Simulation summary

formula  symmetry  system  method  remark  result
S + Cs system (two neutral atoms in free space)  -  lowest-energy electronic solution found, classical scattering integral over the repulsive part of the pair potential, energy as E<sub>CM</sub>  scalar-relativistic LDA  not checked against measurements  cross section for momentum transfer at an energy of 100 eV 4.73 Å²; cross section for momentum transfer at an energy of 300 eV 2.80 Å²; cross section for momentum transfer at an energy of 1000 eV 1.37 Å²; cross section for momentum transfer at an energy of 3000 eV 0.654 Å²
HfZrO<sub>4</sub>  Pc  Cu substitutional on Hf, polar orthorhombic phase, Hf and Zr in alternate (001) planes, charge -2, spin 1/2, about C1 symmetry, nucleus: Cu with 5 O at 1.99 to 2.21 Å, part of the defect and with the most spin  PBEsol on HSE06 geometries  -  Voronoi spin population of the atom 0.607 electrons
O + Au system (two neutral atoms in free space)  -  lowest potential curve found, separated-atom asymptote set to zero  scalar-relativistic ωB97M-V  not checked against measurements  interaction energy at a separation of 0.2 Å 9866.7 eV; interaction energy at a separation of 0.25 Å 6105.5 eV; interaction energy at a separation of 0.3 Å 3950.7 eV; interaction energy at a separation of 0.35 Å 2644.4 eV; interaction energy at a separation of 0.4 Å 1839.3 eV; interaction energy at a separation of 0.45 Å 1319.2 eV
WOCl<sub>4</sub> on clean Cu(111)  -  coverage 1.14 × 10¹⁴ cm⁻², molecular state  r2SCAN+rVV10  this method missed its lab check; partly dissociated, with a bond stretched by over 18%  adsorption energy E<sub>ads</sub> (negative = exothermic) -2.31 eV
Nb  Im-3m  freestanding [111]-oriented nanowire, 0.99 nm in diameter,, periodic cell containing 12 atoms  PBEsol on rescaled r2SCAN geometries  this method missed its lab check on elements' work functions; the relaxation wasn't fully converged  Φ 4.17 eV
OH-terminated amorphous Al<sub>2</sub>O<sub>3</sub> (7.2 OH nm⁻²)  -  reaction C4H11O3Si* + H* → Si(nBu)(OH)3 at a full inhibitor layer of butyltrihydroxysilane (bound by Si(nBu)(OH)3 + OH* → SiC4H11O3* + H2O; 3.6 per nm²), supercell area of 1.11 nm²  transition-state theory on optB88-vdW//r2SCAN+rVV10  r2SCAN+rVV10 missed its lab check on layers' densities and losses; one patch of a glass that a learned potential made; the slab has a lower form; with estimated vibrations  k<sub>B</sub> T² d ln k<sub>fwd</sub>/dT at 250 °C 0.89 eV; log10(k<sub>f</sub>/s⁻¹) at 250 °C 4.3; log10 k<sub>r</sub> (reverse reaction, k<sub>r</sub> in s⁻¹) at 250 °C 12.2; E<sub>A</sub> (Arrhenius) for volatile product desorption at 250 °C 2.16 eV; log10[k<sub>des</sub>(product) (s⁻¹)] at 250 °C -1.1
an isolated pair of neutral Be and I atoms  -  lowest electronic state found, spin-unrestricted  scalar-relativistic r2SCAN  the basis may hold a barely bound electron too tightly  N↑ − N↓ at 0.3 Å separation 1
amorphous 1:4:1 indium-gallium-zinc oxide  -  O atom (bonded to 1 In and 2 Ga; 2.86 Å from the defect) at interstitial H (charge -1; as H on metal; nearest metals Zn at 1.6 Å, Ga at 1.8 Å, Ga at 2.7 Å, Ga at 3.4 Å and Ga at 3.4 Å)  LAK on r2SCAN geometries  such values missed their lab check; a learned potential made the glass; usually not the lowest form at this charge  ¹⁷O quadrupole coupling constant (C_Q) 5.24 MHz
bare Mo(110) surface  -  reaction Mo(PhEt)2 → C16H19Mo* + H* (by C-H scission; Mo(PhEt)2 = bis(ethylbenzene)molybdenum) at a full inhibitor layer of (dimethylamino)trimethylsilane (bound by SiMe3(NMe2) → SiC5H14N* + ½ H2; 2.0 per nm²), supercell area of 1.54 nm²  r2SCAN+rVV10  not checked against measurements; a structure isn't fully relaxed; an unconfirmed saddle  ΔE<sub>TS</sub> (vs. separated reactants) 0.51 eV; ΔE<sub>TS</sub>, inhibited minus uninhibited surface, each at its best site 4.04 eV
gaseous AlCl(NH2)2⁻  -  doublet, anion of: diamidochloroaluminium  ωB97X-D3(BJ)  the ion is at best metastable  zero-point energy 1.391 eV; lowest vibrational frequency in the harmonic approximation 139 1/cm; highest normal-mode frequency (harmonic) 3646 1/cm
wurtzite GaN with Sc on 41.7% of the cation sites  -  (0001) film at +2% biaxial strain, one quasi-random Ga28Sc20N48 cell, single domain  LDA  not checked against measurements  elastic stiffness constant C<sub>11</sub> 267 GPa; elastic stiffness constant C<sub>12</sub> 142 GPa; elastic stiffness constant C<sub>13</sub> 128 GPa; elastic stiffness constant C<sub>33</sub> 146 GPa; elastic stiffness constant C<sub>44</sub> 87 GPa
oxygen vacancy with 2 incorporated hydrogen atoms near the interface of amorphous HfO<sub>2</sub> on amorphous InGaZn<sub>4</sub>O<sub>7</sub>  -  depth in a-HfO<sub>2</sub> = 0.2 Å, relative to interface 1  HISS  one site in one model; the defect moves or rebonds away from this site; a lower structure may be missing; a nearby site is lower; a lower state of another sort isn't counted; includes a wider rearrangement of the stack; not checked against measurements  energy released on binding 2 free H atoms at constant charge +2 3.99 eV
amorphous 5:1:3 indium-gallium-zinc oxide  -  Ga atom (bonded to 5 O; 3.26 Å from the defect) at interstitial H (charge +1; as a hydroxyl; nearest metals In at 2.5 Å, In at 2.7 Å, Zn at 2.8 Å, In at 2.9 Å and In at 3.0 Å)  LAK on r2SCAN geometries  such values missed their lab check; a learned potential made the glass  ⁷¹Ga C_Q -26.0 MHz
Cu2O(100) with 5.6 bridging OH per nm² (a model of copper's native oxide)  -  reaction HfCl4 → HfCl3* + Cl* at a full inhibitor layer of butanethiol (bound by BuSH + OH* → C4H9S* + H2O; 5.6 per nm²), less one molecule per cell,, 1.43 nm² cell, gas at 10 Pa  transition-state theory on HSE06-D3(BJ)//r2SCAN+rVV10  not checked against measurements; a product has no bond to the surface, and might desorb; a surface atom is drawn up, over an unknown barrier; from a constrained structure, not a true saddle; the top may be a constrained point on the way into the layer; with estimated vibrations  log10 of the net rate per site in s⁻¹ at 150 °C, for this reaction in the absence of competing ones -4.7; log10 of the net rate per site in s⁻¹ at 250 °C, for this reaction in the absence of competing ones -3.9; log10 of the net rate per site in s⁻¹ at 350 °C, for this reaction in the absence of competing ones -3.4
gaseous cyclo[C(CH3)(SiCl3)CHCHCHCH]  -  partial pressure 10 Pa in 100 Pa of N<sub>2</sub>  unimolecular rate theory on ωB97M(2)//PBE0-D3(BJ)  the same calculation in ωB97M-V missed its lab check on main-group rates; faster routes may be missing  common logarithm of the upper bound to the total one-step unimolecular thermal decomposition rate in s⁻¹ at 100 °C -22.7; common logarithm of the upper bound to the total one-step unimolecular thermal decomposition rate in s⁻¹ at 200 °C -13.6; common logarithm of the upper bound to the total one-step unimolecular thermal decomposition rate in s⁻¹ at 300 °C -7.6; common logarithm of the upper bound to the total one-step unimolecular thermal decomposition rate in s⁻¹ at 400 °C -3.5; minimum possible temperature for the overall single-step unimolecular decomposition rate to reach 0.01 s⁻¹ 445 °C
surface-fluorinated wurtzite ZnO(10-10), θ(F) = 11.9 nm⁻²  -  reaction Zn* + 2 F* + Sn(acac)2(g) → Zn vacancy + ZnF(acac)(g) + SnF(acac)(g) at a top Zn atom (originally bonded to 4 F and 1 O), cell area 1.34 nm²  ωB97M-V//r2SCAN+rVV10  r2SCAN+rVV10 missed its lab check on which materials etch; the surface is metastable, as it has a lower form  overall reaction energy, normalized per atom removed 1.94 eV
2H-MoSe2 (P63/mmc) with P on 2.08% of the Se sites (6.7×10²⁰ cm⁻³)  -  bulk layered crystal, periodic array of neutral dopants, at the undoped r2SCAN+rVV10 lattice, no spin-orbit coupling  LAK on r2SCAN+rVV10 geometries  the same calculation in HSE06 missed its lab check  m*<sub>opt</sub> along c (rigid-band model of the undoped host at the same hole density) 1.26 m₀; conductivity effective mass perpendicular to c for the undoped host with rigid bands at the same hole concentration 0.896 m₀
low-density a-InGaZnO<sub>4</sub> model with ρ = 4.75 g·cm⁻³  -  nearest metal to an H on metal at an O vacancy holding one H (charge +1)  LAK on r2SCAN geometries  such values missed their lab check, which had only other elements; a learned potential made the glass; some sites include a lasting rearrangement of the glass  unsigned ¹¹⁵In QCC (C_Q), avg. of 7 In sites 262 MHz; smallest absolute ¹¹⁵In quadrupole coupling constant C_Q among 7 sites where the atom is In 184 MHz; unsigned quadrupolar coupling C_Q of the ¹¹⁵In nucleus, greatest value among 7 sites where the species is In 394 MHz; 1σ spread in the magnitude of C_Q(¹¹⁵In) across 7 In sites 70 MHz
As + Pt system (two neutral atoms in free space)  -  lowest potential curve found, separated-atom asymptote set to zero  scalar-relativistic r2SCAN  not checked against measurements  interaction energy at a separation of 0.35 Å 8836.1 eV; interaction energy at a separation of 0.4 Å 6057.3 eV; interaction energy at a separation of 0.45 Å 4276.6 eV; interaction energy at a separation of 0.5 Å 3058.4 eV; interaction energy at a separation of 0.6 Å 1599.8 eV; interaction energy at a separation of 0.7 Å 895.1 eV
amorphous In-Zn oxide (In:Zn = 1:5)  -  O atom (bonded to 4 Zn; 3.43 Å from the defect) at interstitial H (charge -1; as H on metal; nearest metals Zn at 1.6 Å, Zn at 1.7 Å, Zn at 2.7 Å, Zn at 2.8 Å and In at 2.8 Å)  HSE06 on r2SCAN geometries  such values missed their lab check; a learned potential made the glass; usually not the lowest form at this charge  ¹⁷O quadrupole coupling constant (C_Q) 2.12 MHz
reaction Co(iPr-amd)* → Co* + iPr-amd* on Al/Co-terminated CoAl(110)  -  iPr-amd: N,N'-diisopropylacetamidinate  RPBE//rev-vdW-DF2  the program warned about an electronic state  activation energy (E<sub>a</sub>) relative to the adsorbed reactant state 0.42 eV
the gas-phase reaction ReCp(CO)2(PF3) → ReCp(CO)(PF3) + CO  -  -  PBE0-D3(BJ)  not checked against measurements  bond dissociation enthalpy (BDE) at 298 K 310.3 kJ mol⁻¹; entropy of reaction at 298 K and 1 bar 153 J/(mol K)
gaseous In(C5Me5)⁻  -  doublet, anion of: (pentamethylcyclopentadienyl)indium  ωB97X-D3(BJ)  the ion is at best metastable  zero-point energy 5.975 eV
Si  Fd-3m  cleavage through a sheet of Al on Si sites in the (111) plane, 1.95 Al per nm² or 1 per 4 primitive cells of the plane, neutral cell, cut between atomic planes 2.36 Å apart  r²SCAN  not checked against measurements  rigid ΔW<sub>sep</sub> per Al atom (doped minus pure crystal) -0.51 eV; ideal cleavage strength (rigid separation) 21.0 GPa; relative change in peak traction with respect to the pure crystal -5.5 %